Simulation summary

| crystal | symmetry | system | functional | calculated band gap [eV] |
|---|---|---|---|---|
| B2 O9 S2 | C2 | atomically thin sheet, layer count 1 | HSE06+D3 | 9.5 |